stannite-type ZnCu2GeS4 / hybrid DFT (HSE06) / calculated E_gap: 1.77 eV; vs experimental value: band gap 2.25 eV (stannite, 300 K, direct)
VTaS4 [P21212] / MACE-MPA-0 (machine-learned potential) / mean atomic volume: 18.9 Å³ per atom
monoclinic Al2SeS [P2/m, No. 10] / DFT (PBEsol) / CBM effective mass: 0.95 m0
orthorhombic C5H5BrClN [Pca21, No. 29], under 0.5 GPa / HLE16 (remark: doubtful) / CBM effective mass: 6.41 m0
rhombohedral MnLa2CdO6 [R-3, No. 148] / DFT (PBEsol) / second-order elastic constant C33: 222.2 GPa / second-order elastic constant C44: 26.01 GPa / maximum local spin moment: 2.690 Bohr magnetons / magnetocrystalline anisotropy energy (positive for an easy axis): 0.011 meV per atom / magnetocrystalline anisotropy energy density (positive for an easy axis): 0.133 MJ/m³ / orbital magnetic moment μ_L of the most magnetic species: -0.027 Bohr magnetons
rhombohedral CNH6F [R3m, No. 160] / rev-vdW-DF2 / CBM effective mass: 0.95 m0
Ti2FeCo [P4/mmm], on the lattice of Ti2FeIr / r2SCAN+SOC (remark: doubtful) / total magnetic moment per atom: 0.25 μB per atom
tetragonal Zn4AuAgRh6 [I4/mmm, No. 139] / DFT (r2SCAN) / formation energy per atom: -0.17 eV per atom
Mn3Pt12Cu [P4/mmm] / DFT (PBEsol) / average DOS within approximately ±0.4 eV of the Fermi level: 0.886 states/eV per atom / spin polarization near the Fermi level: 22.59 % / polycrystalline shear modulus in the Voigt-Reuss-Hill approximation: 99.95 GPa / E_VRH: 264.9 GPa / second-order elastic constant C11: 345.6 GPa / second-order elastic constant C12: 207.9 GPa
triclinic C14H12O8S4 [P-1, No. 2], ε_[100] = +1.2%, uniaxial / GW (G0W0 from r2SCAN) / calculated E_gap: 2.94 eV
LaAuO2 [Pnnm], +1% biaxial strain in the (010) plane / hybrid DFT (HSE06) / unit-cell edge length a: 5.629 Å / b: 6.407 Å / cell parameter along the c axis: 3.847 Å / density: 8.806 g/cm^3 / mean nearest-neighbour (NN) spacing: 2.118 Å / minimum first-shell distance around Au: 2.001 Å
NbS2, two-dimensional crystal, in-plane uniaxial ε = +2%, ⊥ shortest lattice translation, other dimensions kept constant / WC / softest optical mode frequency at q = 0 (negative if unstable): 205.7 1/cm
tetragonal AlAu6Pd [I4/mmm, No. 139] / r2SCAN+D3(BJ)-ATM / average DOS within approximately ±0.2 eV of the Fermi level: 0.279 states/eV per atom
trigonal AlB2N2P [P3m1, No. 156] / DFT (PBEsol) (remark: doubtful: the gap is so narrow that the bands may be crossed or inverted) / calculated E_gap: 0.12 eV
Sr2LaRuO6 [P-1] / DFT (PBEsol) / unit-cell edge length a: 5.755 Å / b: 5.846 Å / cell parameter along the c axis: 5.953 Å / density: 5.859 g/cm^3 / mean nearest-neighbour (NN) spacing: 2.109 Å
orthorhombic Al4CuAgPtNi [Pmm2, No. 25] / EAM (force field) / mean atomic volume: 14.9 Å³ per atom
C26H16O2 [P21/c], at 0.5 GPa / r2SCAN+D3(BJ) / CBM effective mass: 1.25 m0
orthorhombic Sn2Te2Se [Cmc21, No. 36], ε_[100] = -2.25%, uniaxial / WC / average DOS within approximately ±0.2 eV of the Fermi level: 0.474 states/eV per atom
rhombohedral Be3Mg4S6Se [R3m, No. 160] / SevenNet-0 (machine-learned potential) / polycrystalline shear modulus in the Voigt-Reuss-Hill approximation: 22.43 GPa / E_VRH: 60.04 GPa / second-order elastic constant C11: 91.82 GPa / second-order elastic constant C12: 47.31 GPa / second-order elastic constant C13: 38.79 GPa / second-order elastic constant C33: 127.7 GPa
monoclinic Cu3Pt2Rh2 [C2/m, No. 12] / DFT (PBEsol) / average DOS within approximately ±0.2 eV of the Fermi level: 1.054 states/eV per atom / polycrystalline shear modulus in the Voigt-Reuss-Hill approximation: 83.28 GPa / E_VRH: 222.7 GPa / Poisson's ratio (Hill): 0.337 / longitudinal wave speed c_L in a polycrystal: 4.894 km s⁻¹ / aggregate shear-wave velocity V_S: 2.426 km s⁻¹
monoclinic WAs2 [C2/m, No. 12], (100) in-plane biaxial strain of -1.2% / hybrid DFT (HSE06) / calculated E_gap: 0.00 eV
rhombohedral Ga4Rh2Sc [R-3m, No. 166] / DFT (PBEsol) / mean atomic volume: 15.7 Å³ per atom
tetragonal SnCs2F4I2 [I4/mmm, No. 139] / DFT (PBEsol) / calculated lowest direct bandgap: 2.698 eV
orthorhombic Al2CoSO8 [Cmmm, No. 65] / DFT-LDA / total magnetic moment per atom: 0.08 μB per atom
tetragonal PtPdSi2 [P4mm, No. 99], ε_[100] = +1%, uniaxial / revTPSS / average DOS within approximately ±0.2 eV of the Fermi level: 0.207 states/eV per atom / mean Fermi speed: 6.925 10⁵ m/s
monoclinic Ta2PtTe5Se [Cm, No. 8] / r2SCAN+rVV10 / unit-cell edge length a: 13.67 Å / b: 3.557 Å / cell parameter along the c axis: 11.21 Å / density: 8.769 g/cm^3 / mean nearest-neighbour (NN) spacing: 2.664 Å / β (conventional cell): 117.7 °
NaLiZrF6 [P312], on the lattice of NaLiTiF6 / DFT (r2SCAN) / mean nearest-neighbour (NN) spacing: 1.990 Å / average of the 6 shortest interatomic distances from the Zr site: 2.009 Å
monoclinic InScCS [P2/m, No. 10], ε_[001] = +0.5%, uniaxial / DFT (r2SCAN) / unit-cell edge length a: 6.074 Å / b: 3.510 Å / cell parameter along the c axis: 6.431 Å / density: 5.240 g/cm^3 / mean nearest-neighbour (NN) spacing: 2.419 Å / minimum first-shell distance around S: 2.680 Å
hexagonal Cr6ZrGe6 [P6/mmm, No. 191], ε_[0001] = -0.75%, uniaxial / DFT (r2SCAN) / mean atomic volume: 13.7 Å³ per atom
orthorhombic AlIr2Pt3 [Cmmm, No. 65] / DFT (PBEsol) / softest optical mode frequency at q = 0 (negative if unstable): 41.91 1/cm
UAsTe [I4/mmm] / DFT (PBEsol) / softest optical mode frequency at q = 0 (negative if unstable): 67.68 1/cm
orthorhombic TaLaO4 [Pbca, No. 61] / DD-r2SCANH / calculated E_gap: 4.90 eV